Calculated properties

| Crystal | Symmetry | Theory | Result |
|---|---|---|---|
| LiAuI<sub>2</sub> | R-3m, #166 | r²SCAN+rVV10 | enthalpy of formation -0.60 eV/atom |
| SrIr2As2 | P3221 | r2SCAN | shortest Ir–As bond length 2.36 Å; shortest Sr–As bond length 3.17 Å |
| La<sub>2</sub>Ni<sub>4</sub>SnSb<sub>3</sub> | P-4m2, #115 | r2SCAN | density 8.22 g cm⁻³ |
| C12H10Br2 | C2/c | r²SCAN+rVV10 | enthalpy of formation -0.03 eV/atom |
| Rb2NaZnBi2 | Ibam | r²SCAN+rVV10 | shortest Zn–Bi bond length 2.83 Å; shortest Na–Bi bond length 3.18 Å; shortest Rb–Bi bond length 3.65 Å |
| Rb2LaNpS4 | P2/m | r²SCAN+rVV10 | shortest Np–S bond length 2.85 Å; shortest La–S bond length 2.90 Å; shortest Rb–S bond length 3.32 Å |
| Hf<sub>2</sub>Fe<sub>3</sub>Ge | R-3m, #166 | r2SCAN | bulk modulus B 157 GPa |
| BaPdAs<sub>2</sub> | Cmcm, #63 | r2SCAN | V<sub>zz</sub>(Ba) -1.32 ×10²¹ V/m²; (V<sub>xx</sub> − V<sub>yy</sub>)/V<sub>zz</sub> at the Ba site 0.18; Ba quadrupolar coupling constant C<sub>Q</sub> (absolute value) 7.54 MHz; position of the highest-frequency peak in the barium NQR spectrum 3.79 MHz |
| Na<sub>2</sub>GeBr<sub>4</sub> | Pbam, #55 | r²SCAN + spin-orbit coupling | SOC-induced valence-band spin splitting 0.00 meV; coefficient α of the SOC-induced valence-band spin splitting 0.00 eV Å; SOC-induced conduction-band spin splitting 0.00 meV; spin-splitting parameter α of the conduction band 0.00 eV Å |
| CsRb<sub>2</sub>CuCl<sub>5</sub> | Ibam, #72 | r²SCAN+rVV10 | m*<sub>DOS</sub> (electrons) 14 m₀; effective density of states in the conduction band at 300 K 1.3e+21 per cm³; energy separation to the next conduction band of the same spin 0.00 eV; absolute energy difference between the majority- and minority-spin conduction band edges 4.34 eV; hole mass 4.5 m₀; hole density-of-states effective mass 3.1 m₀ |
| LaRu4Sb12 | Im-3 | r2SCAN | shortest Ru–Sb bond length 2.63 Å; shortest La–Sb bond length 3.51 Å |
| wurtzite BAs | P63mc | r2SCAN | mean B Bader volume 8.7 Å^3; mean As Bader volume 18.6 Å^3 |
| GdRuO4 | C2/c | r2SCAN | m*<sub>DOS</sub> (electrons) 3.2 m₀; effective density of states in the conduction band at 300 K 1.4e+20 per cm³; energy separation to the next conduction band of the same spin 0.33 eV; hole mass 8.7 m₀; hole density-of-states effective mass 8.0 m₀; effective density of states in the valence band at 300 K 5.6e+20 per cm³ |
| TiMn<sub>2</sub>Al<sub>5</sub> | I4/mmm, #139 | r2SCAN | G 95.1 GPa; tensile modulus 222 GPa; lateral contraction ratio ν 0.17; density 4.18 g cm⁻³; B 112 GPa; universal anisotropy index (5G_V/G<sub>R</sub> + K<sub>V</sub>/K<sub>R</sub> − 6) 0.12 |
| TlUSe3 | C2/m | r²SCAN+rVV10 | U-site μ<sub>spin</sub> magnitude (incl. SOC) 1.18 μ_B |
| VO<sub>2</sub> | P2<sub>1</sub>/c, #14 | HSE06 | highest V on-site moment magnitude within atom-centered spheres 0.81 μ_B |
| MnNiP<sub>2</sub> | Pmc2<sub>1</sub>, #26 | r2SCAN | volume per atom 12.1 Å³ per atom |
| Co5FeO12 | C2/m | r²SCAN+U+rVV10 shifted to the HSE06 gap | theoretical energy difference ΔE (absorption onset minus band gap) 0.22 eV; direct absorption onset at α = 10 μm⁻¹ 2.27 eV; direct absorption coefficient at 589 nm 0.00 per μm; η<sub>max</sub> of an ideal 0.5 μm thick solar cell (direct transitions only) 16.1 % |
| Y<sub>8</sub>Ge<sub>3</sub>PSe<sub>3</sub> | R-3m, #166 | r²SCAN+rVV10 | R(450 nm) 33 %; R(550 nm) 35 %; R(633 nm) 38 %; R(650 nm) 37 % |
| FeRu<sub>4</sub>Ir<sub>4</sub> | I4/mmm, #139 | r2SCAN | density of electronic states at ε<sub>F</sub> 0.97 per eV per atom |
| TlPbPuBr<sub>6</sub> | P-31c, #163 | r²SCAN+U | Pu local moment 4.81 μ_B |
| Rh<sub>2</sub>Pt<sub>6</sub>Sn | P4<sub>2</sub>/mnm, #136 | r2SCAN | Sn 5p orbital occupancy per atom 2.6; mean energy of the filled tin 5p states measured from the Fermi level -5.08 eV |
| Sc<sub>3</sub>AuC | Imma, #74 | r2SCAN | R(450 nm) 43 %; R(550 nm) 45 %; R(633 nm) 41 %; R(650 nm) 41 % |
| C<sub>10</sub>H<sub>18</sub>Cu<sub>2</sub>N<sub>4</sub>O<sub>10</sub> | P-1, #2 | r²SCAN+rVV10 | enthalpy of formation -0.63 eV/atom |